DFT results

Q: What does r2SCAN+rVV10 give for Fm-3m BaF2(110) on P3221 SiO2(01-11)?
A: The shortest nearest-neighbor distance across the interface is 1.59 Å.

Task: estimate the r²SCAN result for Hf4Ga2N [P4/mmm].
Answer: shear elastic modulus 69 GPa and tensile modulus 177 GPa

Task: estimate the r2SCAN+rVV10 result for BAs(111)B covered by Au(111), lattice match 2.
Answer: shortest nearest-neighbor distance across the interface 2.04 Å and interface dipole barrier 0.153 eV

Q: What does r2SCAN+rVV10 with HSE06 band edges give for the ZnGa2O4(110)/Cu2O(110) interface?
A: The VBO (ZnGa2O4 − Cu2O) is -3.19 eV and the CBO (ZnGa2O4 − Cu2O) is -0.728 eV.

Task: estimate the r2SCAN+rVV10 result for Fm-3m CaS(100) on P63/m LaBr3(10-11).
Answer: work of separation per unit area 0.358 J m⁻², shortest nearest-neighbor distance across the interface 2.81 Å and interface dipole barrier -1.00 eV

Task: estimate the r2SCAN+rVV10 with HSE06 band edges result for the HfSe2(0001)/Bi2O2S(110) interface.
Answer: VBO (HfSe2 − Bi2O2S) -0.269 eV and CBO (HfSe2 − Bi2O2S) -0.606 eV

Q: What does GGA-PBEsol give for Hf2Ni [I4/mcm]?
A: The crystal density is 13.33 g/cm3, the energy relative to competing phases is -5 meV/atom and the density of states at the Fermi energy is 0.94 per eV per atom.

Task: estimate the r2SCAN+rVV10 result for Fm-3m ScS(100) on Fm-3m NiSi2(110).
Answer: work of separation per unit area 1.63 J m⁻², shortest nearest-neighbor distance across the interface 2.75 Å and contact potential difference Φ(ScS) − Φ(NiSi2) -1.93 eV

Q: What does r2SCAN+rVV10 with HSE06 band edges give for Co(0001) on Y2O3(110) (bixbyite structure)?
A: The electron Schottky barrier is 2.33 eV.

Task: estimate the r2SCAN+rVV10 result for YZn(100) covered by Ru(10-11).
Answer: work of separation per unit area 4.01 J m⁻², shortest nearest-neighbor distance across the interface 2.44 Å and contact potential difference Φ(Ru) − Φ(YZn) 0.737 eV

Task: estimate the r²SCAN result for Sr2CdSiF2 [P63/mmc].
Answer: magnetic moment 0.0 Bohr magnetons per atom

Task: estimate the r2SCAN+rVV10 result for monoclinic Ga2O3(100) covered by Mo(110) (remark: this method failed a lab check: work of separation).
Answer: work of separation per unit area 1.26 J m⁻²